Calculations on tetragonal LiTi9Co2C9 (P4/mmm) with DFT-r2SCAN yield a bulk modulus B of 213 GPa.
Experimentally, Fe (Im-3m) has a bulk modulus of 160 GPa (approximate). Calculations on bcc Fe (Im-3m) with DFT-r2SCAN yield a bulk modulus B of 177 GPa.
With DFT-r2SCAN, we obtain for hexagonal MnAl5 (P-62m) a bulk modulus B of 78 GPa.
Calculations on orthorhombic CoO2H (Pbcn) with r2SCAN+rVV10 yield a bulk modulus B of 269 GPa.
With DFT-r2SCAN, we obtain for AuPO3 (Pnna) a bulk modulus B of 23 GPa.
Calculations on Hf2Ti3Fe8Sb3 (Pm-3m) with DFT-r2SCAN yield a bulk modulus B of 134 GPa.
Calculations on orthorhombic Ca3Bi2O (Cmcm) with r2SCAN+rVV10 yield a bulk modulus B of 46 GPa.
With DFT-PBEsol, we obtain for cubic LiNbFeGa (F-43m) a bulk modulus B of 148 GPa.
Calculations on anti-K2NiF4-type Ba4Sb2O with DFT-r2SCAN yield a bulk modulus B of 38 GPa.
Calculations on hexagonal LaNi2Pt3 (P6/mmm) with DFT-r2SCAN yield a bulk modulus B of 178 GPa.
Calculations on monoclinic Mn2CuAl3 (C2/m) with DFT-r2SCAN yield a bulk modulus B of 107 GPa.
With DFT-r2SCAN, we obtain for Co8Ni3Pt5 (P4/mmm) a bulk modulus B of 223 GPa.
With DFT-r2SCAN, we obtain for cubic V2ReMn (Fm-3m) a bulk modulus B of 163 GPa.
Calculations on trigonal GeSb4S4 (P-3m1) with r2SCAN+rVV10 yield a bulk modulus B of 33 GPa.
Calculations on YFeOs (P4122) with DFT-r2SCAN yield a bulk modulus B of 146 GPa.
Calculations on monoclinic BaCa2LaMnFeNb2O12 (Cc) with DFT-r2SCAN yield a bulk modulus B of 136 GPa.
With r2SCAN+U+rVV10, we obtain for orthorhombic MoF4 (Fdd2) a bulk modulus B of 31 GPa.
With r2SCAN+U, we obtain for MnAlF7 (C2) a bulk modulus B of 56 GPa.
With DFT-r2SCAN, we obtain for KBa3CrTiRu2O12 (Cmme) a bulk modulus B of 173 GPa.
Calculations on Mn2NiGe (I-4m2) with DFT-r2SCAN yield a bulk modulus B of 119 GPa.
With DFT-PBEsol, we obtain for trigonal K4InTi4SbTe8 (P3m1) a bulk modulus B of 35 GPa.
Calculations on La4Co5Ru (C2) with DFT-r2SCAN yield a bulk modulus B of 68 GPa.
In experiments on PdH (Fm-3m), the bulk modulus is 130 GPa (298 K, DAC XRD compression). Calculations on fcc PdH with r2SCAN+rVV10 yield a bulk modulus B of 196 GPa.
With r2SCAN+rVV10, we obtain for cubic ReTeS (F-43m) a bulk modulus B of 86 GPa.
With r2SCAN+rVV10, we obtain for In3Te4Br (Cm) a bulk modulus B of 20 GPa.
With DFT-r2SCAN, we obtain for cubic NaLa2Os3O11 (Pn-3) a bulk modulus B of 138 GPa.
Calculations on monoclinic LiAgZr2N2S2 (Pm) with DFT-r2SCAN yield a bulk modulus B of 84 GPa.
As measured, Fe2O3 (R-3c) has a bulk modulus of 206.6 GPa (adiabatic). Calculations on Fe2O3 (C2/m) with r2SCAN+U+rVV10 yield a bulk modulus B of 166 GPa.
With DFT-r2SCAN, we obtain for hexagonal NbCr2AlC2 (P63/mmc) a bulk modulus B of 178 GPa.
With r2SCAN+U, we obtain for tetragonal GeMoO4 (I41md) a bulk modulus B of 247 GPa.
Calculations on ZnMnGeO4 (Pnma) with r2SCAN+U yield a bulk modulus B of 128 GPa.
Calculations on trigonal Ta2NbCo9 (P-3m1) with DFT-r2SCAN yield a bulk modulus B of 247 GPa.